Simulation summary

Within r2SCAN + spin-orbit coupling, Cd2ZnSe3 [Imm2] is found to have an intrinsic S at 600 K of -720 μV K⁻¹ and an intrinsic S at 900 K of -471 μV K⁻¹.